Calculated properties

At the HISS level, Al2 As4 Ga5 Sb3 [R3m, #160] (ε_biax = -1% in the (10-10) plane) shows a calculated min. direct gap of 0.613 eV, a total energy per atom referenced to zero strain of 2.413 meV per atom and an avg. in-plane stress (+ = tension) of -1.562 GPa.
At the r2SCAN+rVV10 level, ZrHfGeS6 [P3m1] shows a calculated min. direct gap of 1.446 eV.
At the mBJ level, ordered Mg₀.₆Zn₀.₄O [Immm, #71] (at a pressure of 6 GPa) shows a calculated min. direct gap of 5.142 eV.
At the HSE06 hybrid DFT level, La4 O9 Y2 [P3m1, #156] shows a calculated min. direct gap of 5.422 eV.
According to HSE06 hybrid DFT, disilver trioxide [Fdd2, #43] (-3% equibiaxial strain in (100), other strain components zero) has a calculated min. direct gap of 2.266 eV, a total energy per atom referenced to zero strain of 16.74 meV per atom and an avg. in-plane stress (+ = tension) of -7.537 GPa.
According to DD-RSH-CAM, zinc-blende beryllium selenide (+4.5% shear, axes [001] and [110]) has a calculated min. direct gap of 5.442 eV. When unstrained BeSe (zincblende, F-43m) is measured, the smallest direct gap is 5.5 eV (direct gap at zone centre).
At the MGGAC level, B1 calcia (ε_biax = +2% in the (110) plane) shows a calculated min. direct gap of 4.804 eV. Experiment gives unstrained CaO (NaCl type, Fm-3m) a smallest direct gap of 6.88 eV (single crystal, 2 K, direct gap at X point).
According to HSE06 hybrid DFT, Ba3CaS4 [P4/mmm] has a calculated min. direct gap of 3.063 eV.